Ti3Ni4Bi4 in I-42m, No. 121 / r2SCAN meta-GGA / electrons per atom (filled shells, Bi 6p): 3.7 / band centre from the valence band top (filled shells, Bi 6p): -3.13 eV
ScZr2Ir in Immm, No. 71 / r2SCAN meta-GGA / electrons per atom (filled shells, Sc 3d): 1.7 / band centre from the Fermi level (filled shells, Sc 3d): -1.93 eV / electrons per atom (filled shells, Zr 4d): 3.2 / band centre from the Fermi level (filled shells, Zr 4d): -2.01 eV / electrons per atom (filled shells, Ir 5d): 8.0 / band centre from the Fermi level (filled shells, Ir 5d): -3.25 eV
Magnus' green salt (Pt(NH3)2Cl2) / r2SCAN+rVV10 / electrons per atom (filled shells, Cl 3p): 5.5 / band centre from the valence band top (filled shells, Cl 3p): -4.27 eV
Sr2AgGa3Sn4 in P-4m2, No. 115 / r2SCAN meta-GGA / electrons per atom (filled shells, Sn 5s): 1.4 / band centre from the Fermi level (filled shells, Sn 5s): -7.45 eV / electrons per atom (filled shells, Sn 5p): 2.9 / band centre from the Fermi level (filled shells, Sn 5p): -3.05 eV
C10H10N2O4 in P-1, No. 2 / r2SCAN+rVV10 / electrons per atom (filled shells, C 2p): 2.5 / band centre from the valence band top (filled shells, C 2p): -5.02 eV / electrons per atom (filled shells, H 1s): 0.6 / band centre from the valence band top (filled shells, H 1s): -4.86 eV / electrons per atom (filled shells, O 2p): 4.2 / band centre from the valence band top (filled shells, O 2p): -4.14 eV
WNiPt6 in I4/mmm, No. 139 / r2SCAN meta-GGA / electrons per atom (filled shells, W 5d): 4.7 / band centre from the Fermi level (filled shells, W 5d): -4.32 eV / electrons per atom (filled shells, Ni 3d): 8.8 / band centre from the Fermi level (filled shells, Ni 3d): -2.01 eV / electrons per atom (filled shells, Pt 5d): 8.9 / band centre from the Fermi level (filled shells, Pt 5d): -3.73 eV
CaLa2Ni9 in R3m / r2SCAN meta-GGA / electrons per atom (filled shells, La 5d): 2.7 / band centre from the Fermi level (filled shells, La 5d): -2.79 eV / electrons per atom (filled shells, La 4f): 0.3 / band centre from the Fermi level (filled shells, La 4f): -1.85 eV / electrons per atom (filled shells, Ni 3d): 8.9 / band centre from the Fermi level (filled shells, Ni 3d): -1.86 eV
Ca3Ag2Sn4 in C2/m, No. 12 / r2SCAN meta-GGA / electrons per atom (filled shells, Ag 4d): 9.8 / band centre from the Fermi level (filled shells, Ag 4d): -5.03 eV / electrons per atom (filled shells, Sn 5s): 1.6 / band centre from the Fermi level (filled shells, Sn 5s): -7.21 eV / electrons per atom (filled shells, Sn 5p): 3.4 / band centre from the Fermi level (filled shells, Sn 5p): -2.12 eV
CoPd2Te4 in C2/m, No. 12 / r2SCAN meta-GGA / electrons per atom (filled shells, Co 3d): 7.9 / band centre from the Fermi level (filled shells, Co 3d): -2.25 eV / electrons per atom (filled shells, Pd 4d): 9.2 / band centre from the Fermi level (filled shells, Pd 4d): -3.56 eV / electrons per atom (filled shells, Te 5s): 1.9 / band centre from the Fermi level (filled shells, Te 5s): -11.91 eV
BaPt6B3 in P1, No. 1 / r2SCAN meta-GGA / electrons per atom (filled shells, Ba 5p): 6.0 / band centre from the Fermi level (filled shells, Ba 5p): -13.01 eV / electrons per atom (filled shells, Pt 5d): 8.9 / band centre from the Fermi level (filled shells, Pt 5d): -3.70 eV / electrons per atom (filled shells, B 2p): 2.5 / band centre from the Fermi level (filled shells, B 2p): -4.98 eV
In2Ir2O7 in Fd-3m / r2SCAN meta-GGA / electrons per atom (filled shells, In 5s): 0.6 / band centre from the Fermi level (filled shells, In 5s): -5.80 eV / electrons per atom (filled shells, In 5p): 0.7 / band centre from the Fermi level (filled shells, In 5p): -4.91 eV / electrons per atom (filled shells, Ir 5d): 6.6 / band centre from the Fermi level (filled shells, Ir 5d): -3.34 eV
Ba3SnTa2O9 in P-3m1 / r2SCAN meta-GGA / electrons per atom (filled shells, Ta 5d): 2.4 / band centre from the valence band top (filled shells, Ta 5d): -5.53 eV / electrons per atom (filled shells, O 2p): 5.0 / band centre from the valence band top (filled shells, O 2p): -4.18 eV
ScPtAlSi in Cmc21 / r2SCAN meta-GGA / electrons per atom (filled shells, Si 3p): 3.0 / band centre from the Fermi level (filled shells, Si 3p): -4.48 eV
Ba2PdAu3In4 in P-4m2, No. 115 / r2SCAN meta-GGA / electrons per atom (filled shells, In 5s): 1.4 / band centre from the Fermi level (filled shells, In 5s): -5.42 eV / electrons per atom (filled shells, In 5p): 2.3 / band centre from the Fermi level (filled shells, In 5p): -2.62 eV
Ca2Ni3Ge5 in Ibam / r2SCAN meta-GGA / electrons per atom (filled shells, Ni 3d): 8.9 / band centre from the Fermi level (filled shells, Ni 3d): -2.19 eV / electrons per atom (filled shells, Ge 4s): 1.5 / band centre from the Fermi level (filled shells, Ge 4s): -8.84 eV / electrons per atom (filled shells, Ge 4p): 3.1 / band centre from the Fermi level (filled shells, Ge 4p): -3.48 eV
Li4TaNb3O12 in R3, No. 146 / r2SCAN meta-GGA / electrons per atom (filled shells, Ta 5d): 2.3 / band centre from the valence band top (filled shells, Ta 5d): -3.28 eV / electrons per atom (filled shells, Nb 4d): 2.5 / band centre from the valence band top (filled shells, Nb 4d): -3.33 eV / electrons per atom (filled shells, O 2p): 4.9 / band centre from the valence band top (filled shells, O 2p): -1.88 eV
C9H14EuN3O10S3 in P-1, No. 2 / r2SCAN+rVV10 / electrons per atom (filled shells, Eu 4f): 6.2 / band centre from the valence band top (filled shells, Eu 4f): -1.13 eV / electrons per atom (filled shells, C 2p): 2.2 / band centre from the valence band top (filled shells, C 2p): -5.41 eV / electrons per atom (filled shells, O 2p): 4.8 / band centre from the valence band top (filled shells, O 2p): -3.54 eV
Pb2AlSnS5 in Cmc21 / r2SCAN meta-GGA / electrons per atom (filled shells, Pb 6s): 1.9 / band centre from the Fermi level (filled shells, Pb 6s): -7.94 eV / electrons per atom (filled shells, Pb 6p): 1.5 / electrons per atom (filled shells, Al 3p): 1.6 / electrons per atom (filled shells, Sn 5s): 1.6 / band centre from the Fermi level (filled shells, Sn 5s): -6.61 eV
CsMgVCl6 in C2, No. 5 / r2SCAN+U+rVV10 / electrons per atom (filled shells, Cs 5p): 6.0 / band centre from the valence band top (filled shells, Cs 5p): -6.81 eV / electrons per atom (filled shells, V 3d): 3.4 / band centre from the valence band top (filled shells, V 3d): -1.78 eV / electrons per atom (filled shells, Cl 3p): 5.6 / band centre from the valence band top (filled shells, Cl 3p): -2.29 eV
Sr3CoTa2O9 in P-3m1, No. 164 / r2SCAN+U / electrons per atom (filled shells, Co 3d): 7.2 / band centre from the valence band top (filled shells, Co 3d): -2.41 eV / electrons per atom (filled shells, Ta 5d): 2.4 / band centre from the valence band top (filled shells, Ta 5d): -4.71 eV / electrons per atom (filled shells, O 2p): 5.1 / band centre from the valence band top (filled shells, O 2p): -3.23 eV
YScOSe2 in P4/nmm / r2SCAN meta-GGA / electrons per atom (filled shells, Y 4d): 1.3 / band centre from the valence band top (filled shells, Y 4d): -3.00 eV / electrons per atom (filled shells, Sc 3d): 1.5 / band centre from the valence band top (filled shells, Sc 3d): -2.51 eV / electrons per atom (filled shells, O 2p): 4.9 / band centre from the valence band top (filled shells, O 2p): -2.70 eV
AgP2Se6 in C2/c, No. 15 / r2SCAN+rVV10 / electrons per atom (filled shells, Ag 4d): 9.8 / band centre from the Fermi level (filled shells, Ag 4d): -3.56 eV / electrons per atom (filled shells, P 3p): 3.0 / electrons per atom (filled shells, Se 4p): 4.3 / band centre from the Fermi level (filled shells, Se 4p): -2.71 eV
CsAc2(IO6)(O2) in P2/m, No. 10 / r2SCAN meta-GGA / electrons per atom (filled shells, Cs 5p): 5.9 / band centre from the valence band top (filled shells, Cs 5p): -7.26 eV / electrons per atom (filled shells, Ac 6d): 1.0 / band centre from the valence band top (filled shells, Ac 6d): -3.30 eV / electrons per atom (filled shells, Ac 5f): 0.4 / band centre from the valence band top (filled shells, Ac 5f): -2.91 eV
Cs8Au3Br4F in R-3m, No. 166 / r2SCAN+rVV10 / electrons per atom (filled shells, Cs 5p): 6.0 / band centre from the valence band top (filled shells, Cs 5p): -7.33 eV / electrons per atom (filled shells, Au 5d): 10 / band centre from the valence band top (filled shells, Au 5d): -1.20 eV / electrons per atom (filled shells, Br 4p): 5.8 / band centre from the valence band top (filled shells, Br 4p): -1.31 eV